r²SCAN, of the electrons alone predicts that trigonal Cd(OCN)2 (P-3m1) has a birefringence of 0.216 and a refractive index of 1.634.
r²SCAN, of the electrons alone, at long wavelengths predicts that LiSm3SiS7 (P63) has a birefringence of 0.003 and a refractive index of 2.547.
r²SCAN, of the electrons alone, at long wavelengths predicts that Cd3Te3O8Cl2 (P21212) has a birefringence of 0.201 and a refractive index of 2.112.
r²SCAN, of the electrons alone predicts that orthorhombic KLi5Se3 (Amm2) has a birefringence of 0.006 and a refractive index of 1.967.
r²SCAN, of the electrons alone, at long wavelengths predicts that orthorhombic NaZnScSe3 (Pnma) has a birefringence of 0.436 and a refractive index of 2.521.
r²SCAN, of the electrons alone, at long wavelengths gives orthorhombic KSbP2S6 (P212121) a birefringence of 0.320 and a refractive index of 2.394.
r²SCAN, of the electrons alone, at long wavelengths predicts that rhombohedral Na4HgP2 (R-3m) has a birefringence of 0.636 and a refractive index of 2.302.
r²SCAN, of the electrons alone, at long wavelengths predicts that Pb3LaO4Cl (I4mm) has a birefringence of 0.104 and a refractive index of 2.289.
r²SCAN, of the electrons alone, at long wavelengths gives 2H-GaS a birefringence of 0.325 and a refractive index of 2.421. Experiment gives it a refractive index of 2.715 (at 633 nm).
HSE06, of the electrons alone, at long wavelengths predicts that tetragonal BaTiO3 (P4mm) has a birefringence of 0.114 and a refractive index of 2.215. As measured, it has a size of the birefringence of 0.055 (tetragonal, single crystal, at 589 nm, 298 K, optically negative, nc < na) and a refractive index of 2.4 (average index).
HSE06, of the electrons alone, at long wavelengths predicts that triclinic Na5H5B6O14 (P-1) has a birefringence of 0.155 and a refractive index of 1.507.
r²SCAN, of the electrons alone, at long wavelengths predicts that Rb7NbAs4 (Pmn21) has a birefringence of 0.031 and a refractive index of 2.327.
r²SCAN, of the electrons alone, at long wavelengths predicts that KYTe2 (R-3m) has a birefringence of 0.379 and a refractive index of 2.429.
r²SCAN, of the electrons alone predicts that orthorhombic GaOCl (Pca21) has a birefringence of 0.066 and a refractive index of 1.692.
r²SCAN, of the electrons alone, at long wavelengths gives CsNaPdP2 (Cmcm) a birefringence of 1.103 and a refractive index of 2.939.
r²SCAN, of the electrons alone, at long wavelengths predicts that monoclinic NaPa3O8 (C2/m) has a birefringence of 0.123 and a refractive index of 2.290.
r²SCAN, of the electrons alone, at long wavelengths predicts that orthorhombic Cs2TeSe2 (Imm2) has a birefringence of 1.016 and a refractive index of 2.458.
HSE06, of the electrons alone, at long wavelengths gives orthorhombic CsNbMoO6 (Imma) a birefringence of 0.080 and a refractive index of 2.294.
r²SCAN, of the electrons alone, at long wavelengths predicts that orthorhombic CsSeCN (Pnma) has a birefringence of 0.166 and a refractive index of 1.719.
r²SCAN, of the electrons alone, at long wavelengths predicts that TlNbOI4 (C2) has a birefringence of 0.598 and a refractive index of 2.722.
HSE06, of the electrons alone, at long wavelengths gives tetragonal BaO2 a birefringence of 0.063 and a refractive index of 1.793. When BaO2 (I4/mmm) is measured, the refractive index is 1.775 (at 589 nm, middle principal value).
r²SCAN, of the electrons alone predicts that monoclinic NbS2Br2 (C2/m) has a birefringence of 0.472 and a refractive index of 2.336.
r²SCAN, of the electrons alone, at long wavelengths gives PbTiO3 (R-3c) a birefringence of 0.008 and a refractive index of 2.760. When PbTiO3 (tetragonal, P4mm) is measured, the refractive index is 2.75 (at 589 nm).
r²SCAN, of the electrons alone, at long wavelengths gives Ba2YPO6 (Fm-3m) a birefringence of 0.000 and a refractive index of 2.030.